DFT results

unimolecular decomposition of BO⁻ to B and O⁻ in vacuum by ωB97M-V//ωB97X-D3(BJ) (remark: not checked against measurements) => dissociation energy D_0 9.45 eV
substrate-free SnO2 film (tetragonal rutile, P42/mnm) with (101) orientation and 6 layers of cations, at +2% biaxial strain, bare by r2SCAN+rVV10 (remark: not checked against measurements) => E_surf (mean of both faces, relative to the equally strained crystal) 1.96 J/m², energy relative to the bulk rutile (P42/mnm) phase without strain 606.1 meV per cation, energy of the equally strained crystal that it was cut from relative to the bulk rutile (P42/mnm) phase without strain 28.5 meV per cation, vacuum-level difference ΔE_vac between the two sides (absolute value) 0.00 eV
InGaZnO4 (amorphous, low density, 5.24 g/cm³), O atom (bonded to 1 In, 1 Ga and 1 Zn; 2.15 Å from the defect) at interstitial H (charge -1; as a hydroxyl; nearest metals In at 2.5 Å, In at 2.7 Å, Zn at 2.8 Å, In at 2.8 Å and In at 3.1 Å) by LAK on r2SCAN geometries (remark: such values missed their lab check; a learned potential made the glass; metals trap two of the electrons, and in HSE06 such forms are almost never as stable as charge +1; includes a lasting rearrangement of the glass) => C_Q (e²qQ/h) of ¹⁷O 4.57 MHz
rearranged form of hydroxylated hexagonal La2O3(0001), with OH, after adsorbing 6.7 HCl per nm², reaction HCl(g) → HCl(surface, split or whole), 1.20 nm² cell by rev-vdW-DF2//r2SCAN+rVV10 (remark: not checked against measurements; a rebuilt layer, which a real surface needn't reach) => mean reaction energy between zero coverage and this coverage -1.80 eV, mean reaction energy between 5.0 nm⁻² and this coverage -1.94 eV
the gas-phase dissociative ionization e⁻ + SiH2(tBu) → SiH2 + tBu⁺ + 2 e⁻ by ωB97M-V//ωB97X-D3(BJ) (remark: not checked against measurements) => thermochemical threshold at 0 K 8.84 eV
the aqueous cleavage of the In-O bond of [In(OH)3-OSi(OH)3]⁻ (a cluster model of a silicate of In) by HF2⁻, 3 further explicit waters, etchant at 1 mol/L, a path on which the metal first binds the new group by PBE0-D3(BJ)/SMD//B3LYP-D4 (remark: this method missed its lab check; continuum solvation is poor at so high a charge; the metal has fewer neighbors than in many solids, so may react far more easily than its film; the metal may hold too few waters; ωB97M-V's barriers on metals are below measured ones; forms with a further bridge, which can be much lower, were left out) => Gibbs free energy barrier at 25 °C (largest rise from the reactants or any preceding minimum) 17.9 kJ/mol, lg(k/s⁻¹) per bond from Eyring theory at 25 °C and c(etchant) = 1 mol/L 9.7
SrI + I⁺ + 2e⁻ channel in the electron ionization of gas-phase SrI2 by PBE0-D3(BJ)//ωB97X-D3(BJ) (remark: not checked against measurements) => thermochemical threshold at 0 K 13.98 eV
amorphous In-Ga-Zn oxide (In:Ga:Zn = 3:1:1), In atom (bonded to 4 O; to 5 O without the defect; 2.16 Å from the defect) at an O vacancy (charge 0; the missing O was bonded to 2 In and 2 Zn; nearest metals In at 1.7 Å, Zn at 2.1 Å, In at 2.2 Å, Zn at 2.6 Å and Ga at 3.2 Å) by r2SCAN meta-GGA (remark: not checked against measurements; a learned potential made the glass; with the core hole its sign may differ) => In 1s binding energy shift without final-state effects, relative to the In average in the defect-free film 0.80 eV, In 1s BE shift (initial state only, same atom, defective minus pristine) 0.42 eV
gas-phase silylation reaction AlH(CH3)2 + SiHCl3 → AlH(SiCl3)(CH3) + CH4 by r2SCAN-D4//ωB97X-D3(BJ) (remark: not checked against measurements) => ΔHr(T = 298 K) -12.9 kJ/mol
bare Ru(0001), MoCl5 adsorbed on a full inhibitor layer of aniline (bound by aniline → C6H6N* + ½ H2; 1.9 per nm²), 1.57 nm² cell, gas at 10 Pa by transition-state theory on rev-vdW-DF2//r2SCAN+rVV10 (remark: not checked against measurements; its electronic state is in doubt; the inhibitors move aside, over an unknown barrier; with estimated vibrations) => lg θeq for molecular adsorption at 400 °C, with no reactions considered 0.0
AuMe3(PMe3) adsorbed on hydroxylated α-Al2O3(0001), with 15.3 bridging OH per nm², coverage 0.73 per nm², intact by r2SCAN+rVV10 => q_ads (Bader, net) 0.02 e, adsorbate-induced shift of the vacuum level -0.10 eV
β-silicon nitride, C substituting for Si, charge -3, spin 1/2, about C1 symmetry, nucleus: Si with 4 N at 1.72 to 1.74 Å, 2.51 Å from the atom with the most spin by PBEsol on HSE06 geometries (remark: this charge is never the stable one; the isotropic part lacks core polarization) => ²⁹Si isotropic hyperfine coupling constant -9.44 MHz, anisotropic ²⁹Si hyperfine constant b (A∥ = a + 2b) -0.94 MHz
amorphous In2O3, In atom (bonded to 4 O; 3.84 Å from the defect) at an O vacancy (charge +2; the missing O was bonded to 3 In; nearest metals In at 2.4 Å, In at 2.6 Å, In at 2.8 Å, In at 3.8 Å and In at 3.9 Å) by HSE06 on r2SCAN geometries (remark: such values missed their lab check, which had only other elements; a learned potential made the glass) => indium-115 quadrupolar coupling C_Q -250 MHz
the reaction CH2N(CH2)CHCH* → CH2NCH2* + C2H2* on Ni-terminated δ-Ni2Si(100) (axes b < a < c) by r2SCAN+rVV10//rev-vdW-DF2 (remark: not checked against measurements) => ΔrE for separately adsorbed species -0.09 eV
a-InGaZnO (In:Ga:Zn = 5:1:6), O atom (bonded to 1 In and 3 Zn; 3.12 Å from the defect) at an O vacancy holding one H (charge +1; as H on metal; the missing O was bonded to 1 In, 1 Ga and 2 Zn; nearest metals Zn at 1.9 Å, In at 2.0 Å, Ga at 2.9 Å, Zn at 3.5 Å and Zn at 3.6 Å) by r2SCAN meta-GGA (remark: such values missed their lab check; a learned potential made the glass; includes a lasting rearrangement of the glass) => C_Q (e²qQ/h) of ¹⁷O -1.23 MHz, EFG tensor asymmetry 0.25
isolated W adatom on Mo(110) with 25% Sn in the top layer by GGA-PBEsol (remark: not checked against measurements; the added element's arrangement is assumed) => surface migration energy by the hopping mechanism, easiest direction 2.059 eV, adatom–surface atom exchange barrier, Eex 2.160 eV